Computed values

At the RPBE level, BeCdSn2P4 (space group I-4, #82) shows a formation energy from the elements of -0.14 eV atom⁻¹.
At the WC level, RbZrFeAs2 (space group I-4m2, #119) (remark: doubtful: it includes the strain energy of another functional's geometry) shows a formation energy from the elements of -0.55 eV atom⁻¹.
At the PBEsol level, NaTaN2 (space group R-3m, #166) shows a formation energy from the elements of -1.02 eV atom⁻¹.
According to PBEsol, ordered Hf0.5Zr0.5SiO4 (space group Pm, #6) (remark: doubtful: it includes the strain energy of another functional's geometry) has a formation energy from the elements of -3.09 eV atom⁻¹.
At the WC level, Hf4ZrTiN6 (space group C2/m) shows a formation energy from the elements of -2.14 eV atom⁻¹.
According to AM05, La2YSe3 (space group Immm, #71) (remark: doubtful: it includes the strain energy of another functional's geometry) has a formation energy from the elements of -1.91 eV atom⁻¹.
At the PBEsol level, Nb2CN (space group R-3m, #166) shows a formation energy from the elements of -0.96 eV atom⁻¹.
At the PBE level, InGaO3 (space group R3c, #161) (remark: doubtful: it includes the strain energy of another functional's geometry) shows a formation energy from the elements of -1.64 eV atom⁻¹.
According to r2SCAN, InAlO3 (space group C2/m, #12) (remark: doubtful: it includes the strain energy of another functional's geometry) has a formation energy from the elements of -2.58 eV atom⁻¹.
At the PBEsol level, ordered Sn0.5Si0.25Ge0.25O2 (space group Immm, #71) shows a formation energy from the elements of -1.92 eV atom⁻¹.
At the SevenNet-0+D3(BJ) (machine-learned potential) level, a two-dimensional crystal of ordered BiOCl0.5Br0.5 (space group P2_1/m, #11) (1L nanosheet) shows a formation energy from the elements of -1.35 eV atom⁻¹.
According to PET-OMAD-S (machine-learned potential), Pd4ZrSi (space group P-6) has a formation energy from the elements of -0.69 eV atom⁻¹.
At the LDA level, K2RbBi (space group Fm-3m, #225) shows a formation energy from the elements of -0.46 eV atom⁻¹.
According to r²SCAN+D3(BJ), ordered In0.5Ga0.5Sb (space group P3m1, #156) (remark: doubtful: it includes the strain energy of another functional's geometry) has a formation energy from the elements of -0.17 eV atom⁻¹.
According to PBEsol, ordered Ba0.75Sr0.25 (space group Fm-3m, #225) has a formation energy from the elements of 0.00 eV atom⁻¹.
According to PET-OMat-S+D3(BJ) (machine-learned potential), a sheet of HfSnS2Se2 (space group Pm) (1 layer) has a formation energy from the elements of -0.85 eV atom⁻¹.
According to r2SCAN, ZrGeSi4N8 (space group Pm, #6) (remark: doubtful: it includes the strain energy of another functional's geometry) has a formation energy from the elements of -1.00 eV atom⁻¹.
According to r2SCAN, KSrCO3F (space group P-6m2, #187) has a formation energy from the elements of -2.62 eV atom⁻¹.
According to PBEsol, MnAs (space group Pnma) has a formation energy from the elements of -0.31 eV atom⁻¹. Experiment gives MnAs (P63/mmc) a formation enthalpy of -14 kcal/mol, or -0.304 eV/atom (298 K).
At the PW91 level, ordered GaP0.5Sb0.5 (space group P3m1, #156) (remark: doubtful: it includes the strain energy of another functional's geometry) shows a formation energy from the elements of -0.21 eV atom⁻¹.
At the r2SCAN level, Sr2ZrSnO6 (space group I4/m, #87) shows a formation energy from the elements of -3.09 eV atom⁻¹.
At the PET-OMAD-S (machine-learned potential) level, rock-salt CaS (space group Fm-3m) shows a formation energy from the elements of -2.22 eV atom⁻¹. In experiments on it, the formation enthalpy is -460.2 kJ/mol (rocksalt, 298 K).
At the PBE level, MgBe3O4 (space group P3m1) shows a formation energy from the elements of -2.55 eV atom⁻¹.
At the PET-MAD-S 1.6 (machine-learned potential) level, ordered Cd0.375Mg0.375Zn0.25S0.625Se0.375 (space group Cm, #8) shows a formation energy from the elements of -1.12 eV atom⁻¹.
At the SevenNet-0 (machine-learned potential) level, AgCu4Al5 (space group Cm, #8) shows a formation energy from the elements of -0.18 eV atom⁻¹.
At the PBEsol level, Sn2SSe (space group R-3m) shows a formation energy from the elements of -0.45 eV atom⁻¹.
At the PBE level, SrCoO2 (space group P3_121, #152) (remark: doubtful: it includes the strain energy of another functional's geometry) shows a formation energy from the elements of -1.76 eV atom⁻¹.
According to LDA, Al6N3AsP2 (space group P31m, #157) has a formation energy from the elements of -0.80 eV atom⁻¹.
At the r2SCAN level, ordered Li2Si0.5Ge0.5O3 (space group Cm, #8) (remark: doubtful: it includes the strain energy of another functional's geometry) shows a formation energy from the elements of -2.45 eV atom⁻¹.
At the SCAN level, ordered Na0.25Li0.75VO3 (space group C2, #5) (remark: doubtful: it includes the strain energy of another functional's geometry) shows a formation energy from the elements of -2.59 eV atom⁻¹.
At the PBE+D3 level, rhombohedral LaAlO3 (space group R-3c) (remark: doubtful: it includes the strain energy of another functional's geometry) shows a formation energy from the elements of -3.33 eV atom⁻¹. Experiment gives it a formation enthalpy of -3588 kJ/mol for La2Al2O6, or -3.7185 eV/atom (298 K).
According to PBEsol, a two-dimensional crystal of Si2GeP3 (remark: doubtful: it includes the strain energy of another functional's geometry) has a formation energy from the elements of -0.08 eV atom⁻¹.